Calculated properties

InTe, V_Te⁰ defect in a sheet, supercell size: 36 atoms by HSE06+D3(BJ) (remark: doubtful) -> ionization potential 5.5 eV
TiSi, (110) film, about 7 Å thick, with Ge for the outermost Si by LDA -> electron work function 4.8 eV
Si2CGe in P-4m2, neutral Si-on-C antisite, 32-atom cell, from the pure elements by SCAN (remark: doubtful: it includes the strain energy of another functional's geometry) -> defect formation enthalpy ΔH_f -0.5 eV
Si3As2P, sheet by PET-OMAD-S (machine-learned potential) -> mixing enthalpy ΔH_mix with respect to SiP and SiAs in the same 2D structure 5.217 meV atom⁻¹
rutile VO₂(001) surface in No. 136, 4.2 Å slab by vdW-DF -> calculated electronic band gap 0.0 eV; vs measured: bulk VO2 (monoclinic M): band gap 0.7 eV (approximate, insulating low-temperature phase)
BiSbSe2Te in R3m, sheet, 1 layer by MACE-MPA-0 (machine-learned potential) (remark: doubtful: it includes the strain energy of another functional's geometry) -> heat of formation -0.3 eV atom⁻¹
Nb₂TaCN₂ in No. 5, P_C defect, at a (100) biaxial strain of +2.4% (ordered structure's axes), site fraction 1/4 by revTPSS (remark: doubtful: it includes the strain energy of another functional's geometry) -> energy of substitution 0.5 eV
NbTa₂N₃(101̄0) surface in No. 189, 13.3 Å slab by PBE -> surface formation energy 3.1 J/m2
A-type La₂O₃ by PBEsol -> calculated electronic band gap 3.8 eV; vs measured: band gap 6.0 eV
zinc-blende CdS by PBEsol -> calculated widest gap in the density of states around E_F 1.186 eV, calculated ε(lowest unoccupied) − ε(highest occupied) 1.186 eV; vs measured: band gap 2.42 eV (sphalerite, 298 K)
In₃P₂As in No. 119 by PBEsol -> Debye temperature from elastic wave velocities 274.8 K
ZnSiO₃(100) surface in No. 12, 5.9 Å slab by AM05 (remark: doubtful: it includes the strain energy of another functional's geometry) -> surface formation energy 0.1 J/m2
rhombohedral double perovskite TaBiBa₂O₆, V_Ta⁰ defect, supercell size: 40 atoms by PBE -> mean outward relaxation of the nearest neighbours around the defect 0.260 Å, maximum host-atom displacement Δr_max 0.392 Å
Sb₂Se₃, 2D sheet by HSE06 -> calculated electronic band gap 1.0 eV
AlAsN2O in Cc by HSE06@PBE -> calculated smallest valence-to-conduction band gap at the same k-point 4.813 eV
SrSi in Cmcm by rev-vdW-DF2 (remark: doubtful) -> average v_F 3.729 10⁵ m/s